DFT results

Within PBEsol on HSE06 geometries, a N atom occupying an O lattice site next to a W atom occupying an In lattice site in indium gallium zinc oxide (space group P2/m) (Ga and Zn ordered in rows, charge +1, spin 1/2, on the In site with 6 O at a mean 2.19 Å and the O site with 1 Ga and 3 In at a mean 2.15 Å, about Cs symmetry, nucleus: W with 1 N at 1.80 Å and 5 O at 2.02 to 2.33 Å, part of the defect and with the most spin) (remark: transition-metal guests' couplings missed their lab check; sensitive to the k-mesh; rough, as it's sensitive to the k-mesh; the orbital term is left out, and may be large; the isotropic part lacks core polarization) is found to have an anisotropic ¹⁸³W hyperfine coupling constant b (A∥ = a + 2b) of -26.7 MHz.
A C atom occupying an O lattice site next to a W atom occupying a Hf lattice site in m-hafnium(IV) oxide (charge -2, spin 1, on the O site with 4 Hf at a mean 2.20 Å, about C1 symmetry, nucleus: W with 1 C at 2.04 Å and 6 O at 2.07 to 2.23 Å, part of the defect and with the most spin) was studied in DD-PBE0 on HSE06 geometries (remark: transition-metal guests' couplings missed their lab check; the orbital term is left out, and may be large; the isotropic part lacks core polarization), where its anisotropic ¹⁸³W hyperfine coupling constant b (A∥ = a + 2b) equals -9.19 MHz.
Within HSE, a W atom occupying a Hf lattice site next to the O self-interstitial in hafnium zirconate (space group Pc) (polar orthorhombic phase, Hf and Zr in alternate (001) planes, charge -1, spin 1/2, about C1 symmetry, nucleus: W with 7 O at 1.85 to 2.24 Å, part of the defect and with the most spin) (remark: transition-metal guests' couplings missed their lab check; the orbital term is left out, and may be large; the isotropic part lacks core polarization; in a test radical the isotropic part was over 25% off the all-electron value) is found to have an anisotropic ¹⁸³W hyperfine coupling constant b (A∥ = a + 2b) of -34.4 MHz.
Within HSE, a W atom occupying a Si lattice site in zinc blende carborundum (3C polytype, charge 0, spin 1, about Td symmetry, nucleus: W with 4 C at 2.03 Å, part of the defect and with the most spin) (remark: transition-metal guests' couplings missed their lab check; the orbital term is left out, and may be large; the isotropic part lacks core polarization; in a test radical the isotropic part was over 25% off the all-electron value) is found to have an anisotropic ¹⁸³W hyperfine coupling constant b (A∥ = a + 2b) of 0.00 MHz.